DFT results

Al2O3 (amorphous, 7.2 surface OH per nm²), surface Al atom (bonded to 5 O, and to I of the adsorbate; 2.0 Å below the adsorbate-free surface's top heavy atom) beside intact adsorbed HfI4, coverage 0.90 per nm² | HSE06 ΔSCF on r2SCAN+rVV10 geometries (remark: its lab check passed, but had no case like this; one small patch, and a learned potential made the glass; the surface is metastable, as it has a lower form; its calibration, in a metal, may not carry over; a bond of the surface opens) | Al 2p3/2 BE (vs. E_vac of the adsorbate-free surface, one-point calibration to experiment) 79.56 eV
bare RuAl(110), surface Al atom (bonded to 6 Ru and 4 Al, and to Cl of the adsorbate; level with the adsorbate-free surface's top heavy atom) beside reacted BCl3 (split into BCl2 (on Ru) and Cl (on Al and Ru)), coverage 1.00 per nm² | RPBE ΔSCF on r2SCAN+rVV10 geometries (remark: its lab check passed, but had no case like this; its calibration, in a metal, may not carry over; other products may be lower) | Al 2p3/2 BE (vs. EF, one-point calibration to experiment) 72.61 eV
(NH2 + H)/AlN(10-10) (one Al-NH2 bond per top Al, one N-H bond per top N), Al atom (in AlCl2; bonded to 2 Cl, and to 2 N of the surface) of the adsorbed product of the step N-H* + AlCl3 → N-AlCl2* + HCl, coverage 1.08 per nm² | HSE06 ΔSCF on r2SCAN+rVV10 geometries (remark: its lab check passed, but had no case like this; its calibration, in a metal, may not carry over; the product may have lower forms) | Al 2p3/2 BE (vs. E_vac of the adsorbate-free surface, one-point calibration to experiment) 78.82 eV
uncovered (111) face of aluminum, surface Al atom (bonded to 12 Al; 2.3 Å below the surface's top heavy atom; one of 16 alike) | r2SCAN ΔSCF on r2SCAN+rVV10 geometries (remark: its lab check passed, but had no case like this) | Al 2p3/2 BE (vs. EF, one-point calibration to experiment) 72.63 eV | Al 2p3/2 binding energy shift relative to the substrate peak -0.02 eV | initial-state contribution to the substrate-referenced aluminum 2p3/2 binding-energy shift -0.04 eV | relaxation contribution to the Al 2p3/2 chemical shift with respect to the substrate peak 0.02 eV